Calculated properties

## Sc2ZrGaC in P4/mmm
r2SCAN+SOC results
atomic volume: 18 Å3/atom

## ZnCd5Se6 in P31m
PET-OMat-S (machine-learned potential) results
energy of mixing ΔE_mix (reference states: CdSe and ZnSe, both in space group P63mc): 4.160 meV per atom

## ScCoPdIn in F-43m
optB88-vdW results
formation energy per atom: -0.5 eV per atom

## TiSi3C4 in Pmm2
HSE results
atomic volume: 11 Å3/atom

## HfS2Br2 in P-1
DFT-LDA results
directional harmonic mean hole mass ⟨1/m_h*⟩⁻¹: 1.715 m_e

## MnAl2 in P4/mmm
PET-OMat-S (machine-learned potential) results
largest normal-mode wavenumber at the simulation cell's Brillouin-zone center: 400.6 cm^-1

## KNaAg2C4N4 in P2/m
GGA-PBEsol results
⟨ε_∞⟩: 2.750
orientationally averaged refractive index in the long-wavelength limit: 1.658

## Na3TaSe3S in Cm
HSE results
atomic volume: 31 Å3/atom

## Ba2NiCu in R3m, on the lattice of Ba2PtCu
optPBE-vdW results
calculated band gap: 0.0 eV

## FeGa2S4 (iron thiogallate) in P-42m
MACE-MPA-0 (machine-learned potential) results
remark: not the ground state; without LO-TO splitting
highest-frequency Γ mode without LO–TO splitting: 313 cm^-1

## In3NAsSb in P3m1
MS2 results
remark: doubtful: it includes the strain energy of another functional's geometry
formation energy per atom: 0.2 eV per atom

## BaAuSn in P-6m2
r²SCAN results
remark: doubtful: it relaxed to a cell whose proportions differ from the given one's by over 8%; without LO-TO splitting
highest-frequency Γ mode without LO–TO splitting: 137 cm^-1

## Cs2CdZnF6 in Fm-3m
MS2 results
calculated band gap: 3.7 eV

## InGa2AlSb4 in C2/m
DFT-LDA results
density of states within about 0.2 eV of the Fermi energy: 0.532 states/eV per atom

## ScAlN2 in P4/mmm, 2 GPa
r²SCAN results
relative volume variation: -0.843 %

## CsRbPb2STe2 in Cm
HSE results
calculated smallest direct gap: 1.822 eV

## YSeF (yttrium fluoroselenide) in P63mc, lattice fixed to that of BiSeF
DFT-LDA results
calculated band gap: 2.3 eV

## Nb2Pd in Fmmm, (100) biaxial strain, ε = -0.5%
r²SCAN results
unit-cell parameter a: 3.619 Å
b: 4.277 Å
length of lattice vector c: 12.98 Å
calculated density: 9.663 g cm⁻³
average nearest-neighbor distance ⟨d_NN⟩: 2.779 Å
minimum first-shell distance around Nb: 2.779 Å

## Nb4VCrC2N4 in Cm
r²SCAN results
formation energy per atom: -0.8 eV per atom

## VSn3Se8 in P2/m
rVV10 results
bulk modulus B_0: 38 GPa

## Ag2CdSnSTe3 in Cm, -3% [010] uniaxial strain
GGA-PBEsol results
lowest zone-center optical phonon frequency (negative if imaginary): 27.73 cm^-1

## α-Ta2C in P-3m1, -0.8% biaxial strain in the (11-20) plane
GGA-PBEsol results
remark: without LO-TO splitting
highest-frequency Γ mode without LO–TO splitting: 685 cm^-1

## Y2GeS in R-3m
HSEsol results
lowest zone-center optical phonon frequency (negative if imaginary): 136.3 cm^-1

## YScSn2 in Amm2
SevenNet-0 (machine-learned potential) results
lowest zone-center optical phonon frequency (negative if imaginary): 41.82 cm^-1